Q: What does r²SCAN give for an ordered alloy formed by replacing 1 out of every 8 N atoms with Si in AlN [P63mc] (wurtzite phase, neutral Al8N7Si cell with P3m1 symmetry, under uniaxial tensile stress in the [0001] direction) (remark: run without spin, though a magnetic state lies lower at the highest stress)?
A: The distance between the Al-N neighbours that the load stretches most (at 0% tensile strain) is 1.966 Å, the distance between the Al-N neighbours that the load stretches most (at 1% tensile strain) is 1.981 Å, the distance between the Al-N neighbours that the load stretches most (at 2.5% tensile strain) is 2.006 Å, the distance between the Al-N neighbours that the load stretches most (at 5% tensile strain) is 2.060 Å, the distance between the Al-N neighbours that the load stretches most (at 7.5% tensile strain) is 2.136 Å and the distance between the Al-N neighbours that the load stretches most (at 8.8% tensile strain) is 2.198 Å.

Q: What does r²SCAN give for an ordered alloy formed by replacing 1 out of every 4 Ga atoms with Al in GaN [P63mc] (wurtzite, charge-neutral Ga3AlN4 cell, space group P3m1, Al occupying entire (0001) planes, (10-10)[-12-10] shear with all other stress components relaxed)?
A: The distance between the Al-N neighbours that the load stretches most (at 0% shear strain) is 1.915 Å, the distance between the Al-N neighbours that the load stretches most (at 1.4% shear strain) is 1.918 Å, the distance between the Al-N neighbours that the load stretches most (at 3.5% shear strain) is 1.924 Å, the distance between the Al-N neighbours that the load stretches most (at 7% shear strain) is 1.933 Å, the distance between the Al-N neighbours that the load stretches most (at 10.5% shear strain) is 1.942 Å and the distance between the Al-N neighbours that the load stretches most (at 14% shear strain) is 1.952 Å.